PBEsol on HSE06 geometries predicts that the complex formed by a substitutional Pt atom and a substitutional As atom (PtSi–AsSi) in diamond cubic Si (Fd-3m, #227) (charge -1, spin 1, about C3v symmetry, nucleus: Si with 1 Pt at 2.31 Å and 3 Si at 2.33 to 2.36 Å, 2.31 Å from the atom with the most spin, mean of 3 alike) (remark: the ground state is unsure; sensitive to the k-mesh) has a net spin on the atom (in its Voronoi cell) of 0.127 electrons.